DFT results

Q: What does EAM (force field) give for trigonal AgCuAl [P3m1]?
A: The polycrystalline shear modulus in the Voigt-Reuss-Hill approximation is 37.21 GPa, the Young's modulus (Voigt–Reuss–Hill average) is 101.2 GPa, the single-crystal elastic constant C11 is 180.6 GPa, the single-crystal elastic constant C12 is 95.31 GPa, the single-crystal elastic constant C13 is 84.28 GPa and the single-crystal elastic constant C33 is 192.5 GPa.

Q: What does GGA-PBE give for Ge2SnN4 [R3m]?
A: The polycrystalline shear modulus in the Voigt-Reuss-Hill approximation is 117.5 GPa, the Young's modulus (Voigt–Reuss–Hill average) is 291.1 GPa, the single-crystal elastic constant C11 is 370.3 GPa, the single-crystal elastic constant C12 is 111.5 GPa, the single-crystal elastic constant C13 is 78.33 GPa and the single-crystal elastic constant C33 is 393.9 GPa.

Q: What does PET-MAD-S 1.6 (machine-learned potential) give for tetragonal Al8As3PSb4 [I-4m2]?
A: The polycrystalline shear modulus in the Voigt-Reuss-Hill approximation is 33.60 GPa, the Young's modulus (Voigt–Reuss–Hill average) is 84.75 GPa, the highest zone-center phonon frequency of the computed cell is 368.9 cm⁻¹, the energy of mixing ΔE_mix (reference states: Al2AsSb and Al2PSb, both in space group P-4m2) is 1.106 meV atom⁻¹, the Hill-averaged Poisson ratio is 0.261 and the calculated Vickers hardness (empirical relation) is 5.074 GPa.

Task: estimate the PET-OMat-S (machine-learned potential) result for orthorhombic PdPtSTe [Pmm2].
Answer: polycrystalline shear modulus in the Voigt-Reuss-Hill approximation 16.35 GPa and Young's modulus (Voigt–Reuss–Hill average) 46.11 GPa

Task: estimate the r2SCAN meta-GGA result for tetragonal AlInN2 [P-4m2].
Answer: polycrystalline shear modulus in the Voigt-Reuss-Hill approximation 84.77 GPa, Young's modulus (Voigt–Reuss–Hill average) 218.6 GPa, energy of mixing ΔE_mix (reference states: AlN and InN, both in space group F-43m) 62.34 meV atom⁻¹, Hill-averaged Poisson ratio 0.289, v_L (polycrystal) 7.201 km/s and polycrystalline transverse sound velocity 3.921 km/s

Task: estimate the PET-OMAD-S (machine-learned potential) result for monoclinic Tl3AsSe2S [Cm].
Answer: polycrystalline shear modulus in the Voigt-Reuss-Hill approximation 6.50 GPa, Young's modulus (Voigt–Reuss–Hill average) 17.81 GPa, highest zone-center phonon frequency of the computed cell 330.1 cm⁻¹, energy of mixing ΔE_mix (reference states: Tl3AsSe3 and Tl3AsS3, both in space group R3m) 1.752 meV atom⁻¹, Hill-averaged Poisson ratio 0.370 and v_L (polycrystal) 2.023 km/s

Task: estimate the MACE-MPA-0 (machine-learned potential) result for monoclinic Sn2Pt2S3Se3Te2 [Pm] (remark: doubtful: it relaxed to a cell whose proportions differ from the given one's by over 8%).
Answer: polycrystalline shear modulus in the Voigt-Reuss-Hill approximation 10.53 GPa, Young's modulus (Voigt–Reuss–Hill average) 26.56 GPa, highest zone-center phonon frequency of the computed cell 288.9 cm⁻¹, Hill-averaged Poisson ratio 0.261, v_L (polycrystal) 2.257 km/s and polycrystalline transverse sound velocity 1.283 km/s

Q: What does PET-OMat-S+D3(BJ) (machine-learned potential) give for cubic Cs4Sn3PbBr12 [Im-3m]?
A: The polycrystalline shear modulus in the Voigt-Reuss-Hill approximation is 9.01 GPa, the Young's modulus (Voigt–Reuss–Hill average) is 23.72 GPa, the highest zone-center phonon frequency of the computed cell is 165.5 cm⁻¹, the Hill-averaged Poisson ratio is 0.316, the v_L (polycrystal) is 2.805 km/s and the polycrystalline transverse sound velocity is 1.455 km/s.

Task: estimate the PET-MAD-S 1.6 (machine-learned potential) result for orthorhombic Zn4Se3Te [Amm2].
Answer: polycrystalline shear modulus in the Voigt-Reuss-Hill approximation 28.13 GPa, Young's modulus (Voigt–Reuss–Hill average) 72.29 GPa, Hill-averaged Poisson ratio 0.285, v_L (polycrystal) 4.170 km/s, polycrystalline transverse sound velocity 2.286 km/s and Debye temperature from elastic constants 262.6 K

Q: What does rigid-ion Morse (force field) give for orthorhombic MgZnSnO4 [Imma]?
A: The polycrystalline shear modulus in the Voigt-Reuss-Hill approximation is 49.48 GPa, the Young's modulus (Voigt–Reuss–Hill average) is 134.0 GPa, the highest zone-center phonon frequency of the computed cell is 837.0 cm⁻¹, the Hill-averaged Poisson ratio is 0.354, the v_L (polycrystal) is 6.219 km/s and the polycrystalline transverse sound velocity is 2.957 km/s.

Q: What does MACE-MPA-0 (machine-learned potential) give for orthorhombic Al3InPAs2Sb [Pmm2]?
A: The polycrystalline shear modulus in the Voigt-Reuss-Hill approximation is 29.38 GPa, the Young's modulus (Voigt–Reuss–Hill average) is 76.92 GPa, the highest zone-center phonon frequency of the computed cell is 403.2 cm⁻¹, the energy of mixing ΔE_mix (reference states: In4PAs2Sb and Al4PAs2Sb, both in space group Pmm2) is 11.13 meV atom⁻¹, the Hill-averaged Poisson ratio is 0.309 and the calculated Vickers hardness (empirical relation) is 4.436 GPa.

Q: What does SevenNet-0 (machine-learned potential) give for Sn4GeCSi10 [Cm]?
A: The polycrystalline shear modulus in the Voigt-Reuss-Hill approximation is 23.06 GPa, the Young's modulus (Voigt–Reuss–Hill average) is 61.69 GPa, the highest zone-center phonon frequency of the computed cell is 548.0 cm⁻¹ and the energy of mixing ΔE_mix (reference states: Sn2GeSi5 and Sn2CSi5, both in space group Cm) is 39.62 meV atom⁻¹.

Task: estimate the GGA-PBE result for cubic Ga4SbAs3 [P-43m].
Answer: polycrystalline shear modulus in the Voigt-Reuss-Hill approximation 35.16 GPa, Young's modulus (Voigt–Reuss–Hill average) 86.96 GPa, energy of mixing ΔE_mix (reference states: GaSb and GaAs, both in space group F-43m) 24.55 meV atom⁻¹, Hill-averaged Poisson ratio 0.237, calculated Vickers hardness (empirical relation) 5.309 GPa and v_L (polycrystal) 4.455 km/s

Task: estimate the rigid-ion Morse (force field) result for rhombohedral ZnZrO3 [R3c].
Answer: polycrystalline shear modulus in the Voigt-Reuss-Hill approximation 98.85 GPa, Young's modulus (Voigt–Reuss–Hill average) 250.7 GPa, single-crystal elastic constant C11 308.8 GPa, single-crystal elastic constant C12 114.2 GPa, single-crystal elastic constant C13 123.2 GPa and single-crystal elastic constant C33 283.6 GPa

Task: estimate the PET-OMat-S (machine-learned potential) result for Co2PBr [P-6m2].
Answer: polycrystalline shear modulus in the Voigt-Reuss-Hill approximation 27.63 GPa, Young's modulus (Voigt–Reuss–Hill average) 76.34 GPa, single-crystal elastic constant C11 182.8 GPa, single-crystal elastic constant C12 71.16 GPa, single-crystal elastic constant C13 63.87 GPa and single-crystal elastic constant C33 204.0 GPa

Task: estimate the PET-OMAD-S (machine-learned potential) result for orthorhombic VMo3 [Cmmm].
Answer: polycrystalline shear modulus in the Voigt-Reuss-Hill approximation 83.16 GPa, Young's modulus (Voigt–Reuss–Hill average) 223.6 GPa, Hill-averaged Poisson ratio 0.344, v_L (polycrystal) 6.056 km/s, polycrystalline transverse sound velocity 2.951 km/s and Debye temperature from elastic constants 402.7 K